First-principles data

When the (0001) surface of alpha-quartz SiO2 (space group P3221) (5.5 Å film) is calculated with DFT (PBEsol) (remark: doubtful: it includes the strain energy of another functional's geometry), the surface formation energy is 2.27 J/m2. When SiO2 (quartz, P3121) is measured, the mean surface energy is 0.78 J/m² (powder).

We ran DFT (PBEsol) on ordered AlP$_{0.5}$Sb$_{0.5}$ (space group P3m1) and found that its ΔE$_{f}$ is -0.25 eV per atom.

We ran DFT (PBE) on a Ti substitutional on Hf in Hf1 Sn2 (space group P6$_{2}$22) (x_Ti = 16.7%) and found that its density of states within about 0.4 eV of the Fermi energy is 0.453 states/eV per atom.

When the (11-20) surface of SrCeO3 (space group P3m1) (3.9 Å film) is calculated with HSE06 hybrid DFT, the calculated smallest direct gap is 3.824 eV.

When a (100)-oriented surface of Ta2 Zr1 (space group I4/mmm) (5.0 Å thick layer) is calculated with EAM (force field), the surface formation energy is 2.10 J/m2.

We ran DFT (PBE) on the (11-20) surface of In2AlAs2Sb (space group P3m1) (6.5 Å film) (remark: doubtful: it includes the strain energy of another functional's geometry) and found that its surface formation energy is 0.40 J/m2.

We ran DFT (PBE) on a Bi substitutional on Si (site 4 of 7) in ordered Sn$_{0.125}$Si$_{0.875}$C (space group Cm) (x_Bi = 14.3%) (remark: doubtful) and found that its total magnetization of the cell is 0.425 Bohr magnetons and its largest atomic spin magnetic moment is 0.052 Bohr magnetons.

When O6 Sn1 Sr2 Ti1 (space group I4/m) is calculated with DFT (PBE) (remark: doubtful: it includes the strain energy of another functional's geometry), the ΔE$_{f}$ is -2.65 eV per atom.

We ran DFT (PBE) on calcium metavanadate (space group C2/m) and found that its volume per atom is 15.6 Å³/atom.

We ran PET-OMat-S (machine-learned potential) on Ta2NbC3 (space group Immm) and found that its volume per atom is 11.3 Å³/atom.

When the (110) surface of Hf2CN (space group P4/mmm) (6.9 Å film) is calculated with r2SCAN meta-GGA, the density of states within about 0.2 eV of the Fermi energy is 0.217 states/eV per atom.

When Co1 Cu1 Ni1 (space group C2/m) is calculated with EAM (force field), the G$_{H}$ is 70.33 GPa, the Young's modulus (Voigt–Reuss–Hill average) is 183.2 GPa, the ν (Hill average) is 0.303, the speed of sound (longitudinal, polycrystalline) is 5.283 km s⁻¹, the transverse sound velocity v$_{t}$ of the polycrystalline aggregate is 2.810 km s⁻¹ and the Debye temperature from elastic constants is 417.1 K.